Calculated properties

Compound & Case & Theory & Remark & Adsorption energy of the intact molecule, negative when bound [eV] \\
\hline
bare W(110) & MoCl5 adsorbed on a full inhibitor layer of 1-hexyne (bound by BuCCH → C6H9* + ½ H2; 5.4 per nm²), 1.48 nm² cell & rev-vdW-DF2//r2SCAN+rVV10 & not checked against measurements; the adsorbed precursor is ionized, so this holds only at about one per cell & -0.95 \\
Cu(111) (clean surface) & HfCl4 adsorbed on a full inhibitor layer of hexanethiol (bound by HexSH → C6H13S* + ½ H2; 6.1 per nm²), 1.48 nm² supercell & r2SCAN+rVV10 & not checked against measurements & -0.30 \\
Mo(110) (clean surface) & MoCl5 adsorbed on a full inhibitor layer of trichloro(propyl)silane (bound by Si(nPr)Cl3 → SiC3H7* + 3 Cl*; 2.0 per nm²), less one molecule per cell,, 1.54 nm² supercell & rev-vdW-DF2//r2SCAN+rVV10 & not checked against measurements; its electronic state is in doubt; the inhibitors move aside, over an unknown barrier; the reference layer relaxed to a lower form & -5.00 \\
Si$_{0.5}$Ge$_{0.5}$(100)-(2×1):Cl (1 Cl per dimer atom) & SiHCl3 adsorbed, 1.22 nm² supercell & HSE06-D3(BJ)//r2SCAN+rVV10 & not checked against measurements; one random arrangement of the alloy & -0.36 \\
amorphous SiO2 with 4.1 OH per nm² & bis(ethylcyclopentadienyl)ruthenium adsorbed on a full inhibitor layer of 2,2,6,6-tetramethyl-3,5-heptanedione (enol) (bound by Hthd + OH* → C11H19O2* + H2O; 1.4 per nm²), 1.45 nm² cell & HSE06-D3(BJ)//r2SCAN+rVV10 & not checked against measurements; one patch of a glass that a learned potential made; the reference layer relaxed to a lower form; the slab has a lower form & -0.90 \\
amorphous Al2O3 with 7.2 OH per nm² & imidazole adsorbed, 1.11 nm² cell & HSE06-D3(BJ)//r2SCAN+rVV10 & not checked against measurements; one patch of a glass that a learned potential made; the slab has a lower form & -1.52 \\
Ru(0001) (clean surface) & methoxo(methyl)bis(methylcyclopentadienyl)hafnium adsorbed on a full inhibitor layer of butanal (bound by butanal → C4H7O* + ½ H2; 3.8 per nm²), 1.57 nm² supercell & optB88-vdW//r2SCAN+rVV10 & not checked against measurements & -1.02 \\
hydroxylated m-ZrO$_2$($\bar{1}$11) surface (4.5 bridging OH/nm²) & MoCl5 adsorbed on a full inhibitor layer of butanethiol (bound by BuSH + OH* → C4H9S* + H2O; 3.0 per nm²), 1.33 nm² supercell & optB88-vdW//r2SCAN+rVV10 & not checked against measurements & -2.39 \\
bare TiN(100) surface & Mo(C6H6)2 adsorbed on a full inhibitor layer of acetylacetone (enol) (bound by Hacac → C5H7O2* + ½ H2; 3.4 per nm²), 1.78 nm² supercell & rev-vdW-DF2//r2SCAN+rVV10 & not checked against measurements; a structure isn't fully relaxed; its electronic state is in doubt & -0.52 \\
model native oxide of Cu: Cu$_2$O(100), bridging OH coverage 5.6 per nm² & H2O adsorbed on a full inhibitor layer of 3-hexyne (bound by hexyne + H* → C6H11*; 2.8 per nm²), 1.43 nm² supercell & HSE06-D3(BJ)//r2SCAN+rVV10 & r2SCAN+rVV10 missed its lab check on layers' densities and losses & -0.49 \\
a-Ta$_2$O$_5$ slab with 4.7 surface OH per nm² & tricarbonyl(trimethylenemethane)ruthenium adsorbed on a full inhibitor layer of (dimethylamino)trimethylsilane (bound by SiMe3(NMe2) + H* → SiC3H9* + C2H7N; 3.9 per nm²), less one molecule per cell,, 1.27 nm² supercell & r2SCAN+rVV10 & not checked against measurements; one patch of a glass that a learned potential made; the slab has a lower form & -0.48 \\
bare Pt(111) & RuO4 adsorbed, 1.07 nm² cell & r2SCAN+rVV10 & a structure isn't fully relaxed; its electronic state is in doubt & -2.36 \\